First-principles data

[r²SCAN] C2RuSc2 (P4/mbm): shear modulus G = 149 GPa, elastic modulus (E) = 362 GPa, Poisson's ratio σ = 0.22, mass density = 6.26 g/cc, bulk modulus −V(∂P/∂V) = 212 GPa, elastic anisotropy index Aᵁ = 0.03
[r²SCAN] Mg15Al (P-6m2): shear modulus G = 23.2 GPa, elastic modulus (E) = 58.8 GPa, Poisson's ratio σ = 0.26, mass density = 1.84 g/cc, bulk modulus −V(∂P/∂V) = 41.5 GPa, elastic anisotropy index Aᵁ = 0.11
[r²SCAN] WIr2Pt (Ama2): shear modulus G = 149 GPa, elastic modulus (E) = 392 GPa, Poisson's ratio σ = 0.31, mass density = 21.5 g/cc, bulk modulus −V(∂P/∂V) = 352 GPa, elastic anisotropy index Aᵁ = 0.22
[r2SCAN+U] NiV3O8 (P1): shear modulus G = 62.1 GPa, elastic modulus (E) = 164 GPa, Poisson's ratio σ = 0.32, mass density = 4.12 g/cc, bulk modulus −V(∂P/∂V) = 148 GPa, elastic anisotropy index Aᵁ = 0.16
[r²SCAN] Ba2O4Ta (I4/mmm): shear modulus G = 56.9 GPa, elastic modulus (E) = 148 GPa, Poisson's ratio σ = 0.30, mass density = 7.70 g/cc, bulk modulus −V(∂P/∂V) = 124 GPa, elastic anisotropy index Aᵁ = 0.58
[r²SCAN] Al7Au3Ho (R-3c): shear modulus G = 69.6 GPa, elastic modulus (E) = 174 GPa, Poisson's ratio σ = 0.25, mass density = 8.03 g/cc, bulk modulus −V(∂P/∂V) = 114 GPa, elastic anisotropy index Aᵁ = 0.22
[r²SCAN] Ba5InMg4 (P4/mmm): shear modulus G = 11.5 GPa, elastic modulus (E) = 28.5 GPa, Poisson's ratio σ = 0.24, mass density = 3.62 g/cc, bulk modulus −V(∂P/∂V) = 18.0 GPa, elastic anisotropy index Aᵁ = 2.0
[r²SCAN] AgLa4Pt3 (Pmm2): shear modulus G = 18.3 GPa, elastic modulus (E) = 51.1 GPa, Poisson's ratio σ = 0.39, mass density = 9.94 g/cc, bulk modulus −V(∂P/∂V) = 78.2 GPa, elastic anisotropy index Aᵁ = 0.78
[r2SCAN+U] B4Mg3O16V5 (P1): shear modulus G = 75.5 GPa, elastic modulus (E) = 196 GPa, Poisson's ratio σ = 0.29, mass density = 3.85 g/cc, bulk modulus −V(∂P/∂V) = 156 GPa, elastic anisotropy index Aᵁ = 0.61
[r²SCAN] Al2CIn (P6_3/mmc): shear modulus G = 62.6 GPa, elastic modulus (E) = 158 GPa, Poisson's ratio σ = 0.26, mass density = 5.08 g/cc, bulk modulus −V(∂P/∂V) = 107 GPa, elastic anisotropy index Aᵁ = 2.4
[r²SCAN] BeMgO2 (Pna2_1): shear modulus G = 81.2 GPa, elastic modulus (E) = 209 GPa, Poisson's ratio σ = 0.29, mass density = 3.00 g/cc, bulk modulus −V(∂P/∂V) = 166 GPa, elastic anisotropy index Aᵁ = 0.16
[r²SCAN] CoGaMg2 (P6_3/mmc): shear modulus G = 40.6 GPa, elastic modulus (E) = 102 GPa, Poisson's ratio σ = 0.26, mass density = 4.41 g/cc, bulk modulus −V(∂P/∂V) = 66.9 GPa, elastic anisotropy index Aᵁ = 0.34
[r²SCAN] Cr2LiO8Y (I-4m2): shear modulus G = 32.5 GPa, elastic modulus (E) = 86.5 GPa, Poisson's ratio σ = 0.33, mass density = 3.57 g/cc, bulk modulus −V(∂P/∂V) = 83.7 GPa, elastic anisotropy index Aᵁ = 2.0
[r²SCAN] ordered Ta0.5Nb0.5B (Amm2): shear modulus G = 220 GPa, elastic modulus (E) = 525 GPa, Poisson's ratio σ = 0.19, mass density = 10.8 g/cc, bulk modulus −V(∂P/∂V) = 287 GPa, elastic anisotropy index Aᵁ = 0.09
[r²SCAN] LaNi4P3 (P4/mmm): shear modulus G = 36.4 GPa, elastic modulus (E) = 100 GPa, Poisson's ratio σ = 0.37, mass density = 6.63 g/cc, bulk modulus −V(∂P/∂V) = 131 GPa, elastic anisotropy index Aᵁ = 0.62
[r²SCAN] Y2Au3Ga (Pmm2): shear modulus G = 33.3 GPa, elastic modulus (E) = 89.8 GPa, Poisson's ratio σ = 0.35, mass density = 10.9 g/cc, bulk modulus −V(∂P/∂V) = 91.2 GPa, elastic anisotropy index Aᵁ = 0.53
[r2SCAN+U] FeK2O4 (Pnma): shear modulus G = 15.4 GPa, elastic modulus (E) = 39.8 GPa, Poisson's ratio σ = 0.29, mass density = 2.89 g/cc, bulk modulus −V(∂P/∂V) = 31.3 GPa, elastic anisotropy index Aᵁ = 0.37 [measured: density 2.829 g/cm³]
[r²SCAN] Au5BiIn (P4/mmm): shear modulus G = 15.0 GPa, elastic modulus (E) = 43.0 GPa, Poisson's ratio σ = 0.43, mass density = 14.8 g/cc, bulk modulus −V(∂P/∂V) = 101 GPa, elastic anisotropy index Aᵁ = 0.54
[r²SCAN] CrFeV (P4/nmm): shear modulus G = 102 GPa, elastic modulus (E) = 243 GPa, Poisson's ratio σ = 0.19, mass density = 6.97 g/cc, bulk modulus −V(∂P/∂V) = 132 GPa, elastic anisotropy index Aᵁ = 0.06
[r²SCAN] CuGdO3 (R-3c): shear modulus G = 77.0 GPa, elastic modulus (E) = 203 GPa, Poisson's ratio σ = 0.32, mass density = 8.24 g/cc, bulk modulus −V(∂P/∂V) = 184 GPa, elastic anisotropy index Aᵁ = 0.46
[r2SCAN+U] CoCs3N6O12 (Fm-3): shear modulus G = 10.6 GPa, elastic modulus (E) = 27.0 GPa, Poisson's ratio σ = 0.28, mass density = 3.45 g/cc, bulk modulus −V(∂P/∂V) = 20.4 GPa, elastic anisotropy index Aᵁ = 0.90
[r²SCAN] La2Mn2O3Se2 (I4/mmm): shear modulus G = 44.7 GPa, elastic modulus (E) = 114 GPa, Poisson's ratio σ = 0.27, mass density = 6.09 g/cc, bulk modulus −V(∂P/∂V) = 77.3 GPa, elastic anisotropy index Aᵁ = 0.54
[r²SCAN] CrGeZr (P-62m): shear modulus G = 88.3 GPa, elastic modulus (E) = 215 GPa, Poisson's ratio σ = 0.21, mass density = 7.05 g/cc, bulk modulus −V(∂P/∂V) = 125 GPa, elastic anisotropy index Aᵁ = 0.31
[r²SCAN] As6Mg4Rh7 (Im-3m): shear modulus G = 70.1 GPa, elastic modulus (E) = 182 GPa, Poisson's ratio σ = 0.30, mass density = 7.96 g/cc, bulk modulus −V(∂P/∂V) = 149 GPa, elastic anisotropy index Aᵁ = 0.00